Computed values

tetragonal scheelite BiVO4 (No. 88) by DFT-r2SCAN → a-axis lattice constant 5.121 Å, lattice constant c 11.62 Å [measured: a = 5.147, c = 11.722 Å (tetragonal scheelite type)]
KInW2O8 (P-3m1), neutral He interstitial, 36-atom cell, from the pure elements by DFT-PBEsol → formation enthalpy 0.1 eV
PdZn3 (I4/mmm), (100) surface, 9.4 Å film by PET-MAD-S 1.6 (machine-learned potential) → surface energy per unit area 1.3 J m-2
RuNiCuAl3 (P3m1), neutral Ru vacancy, 36-atom cell by DFT-PBEsol → DOS within ~0.4 eV of E_F 0.413 states/eV per atom